With DD-PBE0 + transition-state theory with r²SCAN prefactors, we obtain for an O vacancy holding two H in amorphous In-Ga oxide (In:Ga = 1:1) (mean over sites) (remark: a learned potential made the glass; not checked against measurements; leaves out hops that are too fast for the theory, which lowers the mean) a log10 of the lowest-barrier hop's rate per second (charge 0, H moves among the metals, at 100 °C) of -3.1, a log10 of the lowest-barrier hop's rate per second (charge 0, H moves among the metals, at 250 °C) of 1.5 and a log10 of the lowest-barrier hop's rate per second (charge 0, H moves among the metals, at 400 °C) of 4.1.